We ran hybrid DFT (HSE06) on H interstitial near the SiO₂–Si(001) interface (0.6 Å inside a-SiO₂ from interface 1, Si coordination number 2 (q = +1) and 1 (q = -1)) (remark: one site in one model; its depth differs with its charge; this method missed its lab check) and found that its thermodynamic charge-state transition energy (+1/-1) from the top of the silicon valence band is 0.86 eV, its thermodynamic transition level (+1/-1), energy below the conduction band minimum of Si is 0.27 eV, its Fermi level above the amorphous SiO₂ VBM at which charge states +1 and -1 have equal formation energy is 4.47 eV and its trap level (+1/-1) below EC of a-SiO₂ is 3.00 eV. When H interstitial near the interfaces of HfO₂ on SiO₂ on Si(110) (0.6 Å into Si, measured from interface 1, the upper (110) Si face in contact with SiO₂, 1 Si bonds (q = +1), 1 Si bonds (q = -1)) is calculated with TASK (remark: one site in one model; a metastable level in HSE06; its depth differs with its charge; the same calculation in HSE06 missed its lab check), the thermodynamic charge-state transition energy (0/-1) from the top of the silicon valence band is 0.53 eV.